Simulation summary

| Crystal | Symmetry | Functional | Electronic permittivity by r2SCAN |
|---|---|---|---|
| Ba2HOI | Cmme | r2SCAN | 3.75 |
| AgTlI2 | I4/mcm | r2SCAN | 6.13 |
| K5AuO2I2 | Pbam | r2SCAN | 3.20 |
| BeSrF4 | Pna21 | r2SCAN | 2.11 |
| RbNaBr2 | R-3m | r2SCAN | 2.62 |
| CdNO3Cl | Pc | r2SCAN | 2.90 |
| La2ThO4Te | P4/mmm | r2SCAN | 5.73 |
| Ra2LaTaO6 | C2/m | r2SCAN | 4.34 |
| rocksalt CsH | - | r2SCAN | 2.93 |
| AcLaO2Te | Cmcm | r2SCAN | 5.85 |
| CuLuPbSe2S | Cmcm | r2SCAN | 10.26 |
| NaC4N3 | P-1 | r2SCAN | 2.40 |